DFT results

Calculations on C24H20Br2N2O4 (No. 2) with r2SCAN+rVV10 yield a Bader volume averaged over C sites of 9.6 Å³, a Bader volume averaged over H sites of 6.5 Å³, a Bader volume averaged over O sites of 13.7 Å³, a Bader volume averaged over N sites of 14.3 Å³ and a Bader volume averaged over Br sites of 34.5 Å³.
Calculations on La6Ir2Se3S (No. 12) with r2SCAN+rVV10 yield a Bader volume averaged over La sites of 22.5 Å³, a Bader volume averaged over Ir sites of 32.9 Å³, a Bader volume averaged over Se sites of 33.7 Å³ and a Bader volume averaged over S sites of 29.3 Å³.
Calculations on Mn2O(PO4) (No. 62) with r2SCAN+U yield a Bader volume averaged over Mn sites of 9.8 Å³, a Bader volume averaged over P sites of 2.7 Å³ and a Bader volume averaged over O sites of 14.5 Å³.
Calculations on lithium calcium hafnium chloride (Li2CaHfCl8) (No. 2) with r2SCAN+rVV10 yield a Bader volume averaged over Li sites of 3.7 Å³, a Bader volume averaged over Ca sites of 13.4 Å³, a Bader volume averaged over Hf sites of 11.4 Å³ and a Bader volume averaged over Cl sites of 33.0 Å³.
Calculations on yttrium indium nitride (Y3InN2) (No. 194) with DFT-r2SCAN yield a Bader volume averaged over Y sites of 15.0 Å³, a Bader volume averaged over In sites of 35.8 Å³ and a Bader volume averaged over N sites of 16.5 Å³.
Calculations on KAmSiSe4 (No. 4) with r2SCAN+rVV10 yield a Bader volume averaged over K sites of 22.1 Å³, a Bader volume averaged over Am sites of 21.3 Å³, a Bader volume averaged over Si sites of 7.8 Å³ and a Bader volume averaged over Se sites of 36.6 Å³.
With r2SCAN+U+rVV10, we obtain for Co2(SeO3)Cl2 (No. 11) a Bader volume averaged over Co sites of 9.8 Å³, a Bader volume averaged over Se sites of 15.3 Å³, a Bader volume averaged over Cl sites of 27.4 Å³ and a Bader volume averaged over O sites of 12.3 Å³.
With DFT-r2SCAN, we obtain for K3PdIn3O8 (R-3m) a Bader volume averaged over K sites of 18.1 Å³, a Bader volume averaged over Pd sites of 11.5 Å³, a Bader volume averaged over In sites of 12.4 Å³ and a Bader volume averaged over O sites of 14.4 Å³.
With DFT-r2SCAN, we obtain for lead rhodium fluoride (Pb2RhF7) (No. 14) a Bader volume averaged over Pb sites of 20.4 Å³, a Bader volume averaged over Rh sites of 11.9 Å³ and a Bader volume averaged over F sites of 13.3 Å³.
With DFT-r2SCAN, we obtain for CaZn3 (Pnma) a Bader volume averaged over Ca sites of 13.9 Å³ and a Bader volume averaged over Zn sites of 20.4 Å³.
With DFT-r2SCAN, we obtain for Au2Zn7 (P-3m1) a Bader volume averaged over Au sites of 21.0 Å³ and a Bader volume averaged over Zn sites of 13.0 Å³.
With DFT-r2SCAN, we obtain for scandium iron rhodium silicide (ScFeRhSi2) (No. 119) a Bader volume averaged over Sc sites of 11.3 Å³, a Bader volume averaged over Fe sites of 13.4 Å³, a Bader volume averaged over Rh sites of 19.9 Å³ and a Bader volume averaged over Si sites of 14.6 Å³.
With DFT-r2SCAN, we obtain for Ca2Ag3Ga intermetallic (No. 8) a Bader volume averaged over Ca sites of 14.9 Å³, a Bader volume averaged over Ag sites of 27.1 Å³ and a Bader volume averaged over Ga sites of 23.9 Å³.
With r2SCAN+rVV10, we obtain for silver antimonide (AgSb5) (No. 65) a Bader volume averaged over Ag sites of 22.8 Å³ and a Bader volume averaged over Sb sites of 28.2 Å³.
With DFT-r2SCAN, we obtain for RaB2C2 (No. 140) a Bader volume averaged over Ra sites of 27.8 Å³, a Bader volume averaged over B sites of 3.7 Å³ and a Bader volume averaged over C sites of 17.4 Å³.
With DFT-r2SCAN, we obtain for IrPdZnGa intermetallic (No. 99) a Bader volume averaged over Ir sites of 18.3 Å³, a Bader volume averaged over Pd sites of 16.3 Å³, a Bader volume averaged over Zn sites of 10.5 Å³ and a Bader volume averaged over Ga sites of 10.4 Å³.
Calculations on Na6Ca3P4S16 (No. 160) with DFT-r2SCAN yield a Bader volume averaged over Na sites of 9.7 Å³, a Bader volume averaged over Ca sites of 14.3 Å³, a Bader volume averaged over P sites of 10.3 Å³ and a Bader volume averaged over S sites of 31.0 Å³.
Calculations on cobalt vanadium telluride (Co2VTe6) (No. 12) with r2SCAN+rVV10 yield a Bader volume averaged over Co sites of 11.9 Å³, a Bader volume averaged over V sites of 11.2 Å³ and a Bader volume averaged over Te sites of 30.7 Å³.
Calculations on La4AuTe2Se (No. 10) with r2SCAN+rVV10 yield a Bader volume averaged over La sites of 24.0 Å³, a Bader volume averaged over Au sites of 38.3 Å³, a Bader volume averaged over Te sites of 41.8 Å³ and a Bader volume averaged over Se sites of 33.9 Å³.
Calculations on Cs2MnP2O7 (Pnma) with r2SCAN+U yield a Bader volume averaged over Cs sites of 36.7 Å³, a Bader volume averaged over Mn sites of 11.6 Å³, a Bader volume averaged over P sites of 2.9 Å³ and a Bader volume averaged over O sites of 17.4 Å³.
With r2SCAN+U, we obtain for chromium iridium oxide (CrIrO4) (No. 13) a Bader volume averaged over Cr sites of 7.4 Å³, a Bader volume averaged over Ir sites of 11.4 Å³ and a Bader volume averaged over O sites of 10.4 Å³.
Calculations on C12H8MnN2O4 (No. 15) with r2SCAN+rVV10 yield a Bader volume averaged over N sites of 14.4 Å³, a Bader volume averaged over H sites of 5.3 Å³, a Bader volume averaged over Mn sites of 10.5 Å³, a Bader volume averaged over C sites of 9.6 Å³ and a Bader volume averaged over O sites of 15.5 Å³.
Calculations on Sr3Ag3Au8 intermetallic (No. 71) with DFT-r2SCAN yield a Bader volume averaged over Sr sites of 18.5 Å³, a Bader volume averaged over Ag sites of 19.4 Å³ and a Bader volume averaged over Au sites of 25.0 Å³.
Calculations on yttrium cobalt nickel carbide (Y2CoNiC) (No. 123) with DFT-r2SCAN yield a Bader volume averaged over Y sites of 15.4 Å³, a Bader volume averaged over Co sites of 17.0 Å³, a Bader volume averaged over Ni sites of 25.2 Å³ and a Bader volume averaged over C sites of 13.0 Å³.